With r2SCAN+rVV10, we obtain for NiCu2Sn4 (space group R-3m) a heat of formation of 0.0 eV atom⁻¹.
With r2SCAN+SOC, we obtain for In2Ga2AlAs5 (space group I-4m2) (remark: doubtful: it includes the strain energy of another functional's geometry) a heat of formation of -0.4 eV atom⁻¹.